We ran ωB97X-D3(BJ) on the homogeneous gas reaction in which ZrHF3 and AlH3 swap ligands to yield ZrH2F2 and AlH2F and found that its Zr-F distance (reacting bond in the first reactant) is 1.90 Å, its Zr-F Mayer bond order (reacting bond in the first reactant) is 0.94, its Hirshfeld charge on the Zr in the first reactant is 0.95 e, its Al-H distance (reacting bond in the second reactant) is 1.59 Å, its Al-H Mayer bond order (reacting bond in the second reactant) is 0.95 and its Hirshfeld charge on the Al in the second reactant is 0.49 e.